Simulation summary

LaNiGa (space group C2/m) | SevenNet-l3i5 (machine-learned potential) | minimum optical phonon frequency ω_min at the Γ point (imaginary modes negative) 57.43 cm^-1
Ba2AlTaO6 (barium aluminum tantalate) (space group Fm-3m) | r2SCAN | minimum optical phonon frequency ω_min at the Γ point (imaginary modes negative) 140.8 cm^-1 | lattice thermal conductivity at room temperature, averaged over x, y and z 8.635 W m⁻¹ K⁻¹ | mean κ_lat of the monoisotopic crystal at room temperature 8.673 W m⁻¹ K⁻¹